At the HSE06 hybrid DFT level, Tl2Hg2Ba [P42/mnm, no. 136] (r2SCAN-relaxed structure) shows a specific Sharvin conductance, (001) plane of 0.284 ×10¹⁵ S/m², a specific Sharvin conductance, (100) plane of 0.192 ×10¹⁵ S/m², a specific Sharvin conductance, (110) plane of 0.196 ×10¹⁵ S/m², a specific Sharvin conductance, (101) plane of 0.277 ×10¹⁵ S/m² and a specific Sharvin conductance, (111) plane of 0.268 ×10¹⁵ S/m².